Crystal  Space group  Theory  Result
ordered WS1.25Te0.75  Cm  PBE+D3(BJ)  mean nearest-neighbour (NN) distance of tungsten for a coordination number of 3 2.407 Å
NbW3S5Te3  Cm  PBE+D3(BJ)  mean nearest-neighbour (NN) distance of tungsten for a coordination number of 3 2.410 Å; mean nearest-neighbour (NN) distance of niobium for a coordination number of 3 2.426 Å